{"compound": "ZnInAlO4", "space_group": "R3m", "system": "neutral Al monovacancy (V_{Al}), calculated in a cell of 49 atoms", "method": "PBEsol", "M_tot per cell [Bohr magnetons]": 3, "largest local spin magnetic moment μ_spin [Bohr magnetons]": 0.419}
{"compound": "InAl5N6", "space_group": "Cm", "system": "Mg substituting for Al (site 5 of 5), 1 in 15", "method": "r²SCAN", "M_tot per cell [Bohr magnetons]": 0.997, "largest local spin magnetic moment μ_spin [Bohr magnetons]": 0.131}
{"compound": "rhombohedral BaTiO3", "space_group": "R3m", "system": "Fe substituting for Ti (Fe_{Ti}), 1 out of 7", "method": "PBEsol", "M_tot per cell [Bohr magnetons]": 4, "largest local spin magnetic moment μ_spin [Bohr magnetons]": 2.908}
{"compound": "Fe2Ni", "space_group": "Immm", "system": "neutral Fe antisite on the Ni site (Fe_{Ni}), calculated in a cell of 27 atoms", "method": "PBEsol", "remark": "doubtful", "M_tot per cell [Bohr magnetons]": 52.89}
{"compound": "graphite (C)", "space_group": "P63/mmc", "system": "neutral C vacancy (site 2 of 2), 48-atom cell", "method": "SCC-DFTB+LJ (tight binding)", "remark": "doubtful: the moment doesn't fit the electron count, so bands are partly filled on this k-mesh", "M_tot per cell [Bohr magnetons]": 1.869, "largest local spin magnetic moment μ_spin [Bohr magnetons]": 0.502}
{"compound": "RbBe2BO3F2", "space_group": "R32", "system": "neutral F monovacancy (V_{F}), calculated in a cell of 36 atoms", "method": "r2SCAN+D3(BJ)", "M_tot per cell [Bohr magnetons]": 1, "largest local spin magnetic moment μ_spin [Bohr magnetons]": 0.059}
{"compound": "ordered In0.25Ga0.25Al0.5N", "space_group": "P-42m", "system": "neutral N self-interstitial (N_{i}), calculated in a cell of 32 atoms", "method": "PBE", "M_tot per cell [Bohr magnetons]": 1, "largest local spin magnetic moment μ_spin [Bohr magnetons]": 0.372}
{"compound": "GeSi3O8", "space_group": "C2", "system": "N substituting for O (site 2 of 4), 6.25% N", "method": "LDA", "M_tot per cell [Bohr magnetons]": 1, "largest local spin magnetic moment μ_spin [Bohr magnetons]": 0.300}
{"compound": "Co4GeSi3", "space_group": "R3", "system": "Ga substituting for Ge, 1 in 4", "method": "PBE", "remark": "doubtful", "M_tot per cell [Bohr magnetons]": 0.442, "largest local spin magnetic moment μ_spin [Bohr magnetons]": 0.043}
{"compound": "KBiS2", "space_group": "R-3m", "system": "Cl substituting for S (Cl_{S}), 1 out of 14", "method": "PBE", "remark": "doubtful", "M_tot per cell [Bohr magnetons]": 0.140, "largest local spin magnetic moment μ_spin [Bohr magnetons]": 0.008}
{"compound": "ordered Ge0.5Si0.5O2", "space_group": "C2221", "system": "N substituting for O (N_{O}) (site 1 of 2), 1 out of 16", "method": "WC", "M_tot per cell [Bohr magnetons]": 1, "largest local spin magnetic moment μ_spin [Bohr magnetons]": 0.754}
{"compound": "AlTaO4", "space_group": "P2/c", "system": "Mo substituting for Ta (Mo_{Ta}), 1 out of 4", "method": "PBEsol", "M_tot per cell [Bohr magnetons]": 1}